According to PBE, Fe4CoNi (Amm2) (+1.5% shear strain between [010] and [100]) has a computed band-gap energy of 0.00 eV.